Simulation summary

Formula & Case & Theory & Remark & Maxwellian electron-impact ionization rate coefficient at T$_{e}$ = 2 eV [m³/s] & Maxwellian electron-impact ionization rate coefficient at T$_{e}$ = 3 eV [m³/s] & Maxwellian electron-impact ionization rate coefficient at T$_{e}$ = 5 eV [m³/s] & Maxwellian electron-impact ionization rate coefficient at T$_{e}$ = 10 eV [m³/s] \\
\hline
gaseous In(tBu)2 & name: bis(tert-butyl)indium & binary-encounter-Bethe (BEB) theory on G0W0 levels//ωB97X-D3(BJ) & not checked against measurements & 1.6e-15 & 9e-15 & 4.7e-14 & 2.2e-13 \\
gaseous Mo(CO)3 & name: tricarbonylmolybdenum & binary-encounter-Bethe (BEB) theory on G0W0 levels//ωB97X-D3(BJ) & not checked against measurements & 9.6e-16 & 5.4e-15 & 2.7e-14 & 1.2e-13 \\
gaseous NiF(acac) & name: (acetylacetonato)fluoronickel & binary-encounter-Bethe (BEB) theory on G0W0 levels//ωB97X-D3(BJ) & not checked against measurements & 3e-16 & 2.6e-15 & 1.9e-14 & 1.1e-13 \\
gaseous MgCp(vinyl) & name: (cyclopentadienyl)(vinyl)magnesium & binary-encounter-Bethe (BEB) theory on G0W0 levels//ωB97X-D3(BJ) & not checked against measurements & 9e-16 & 6.1e-15 & 3.4e-14 & 1.6e-13 \\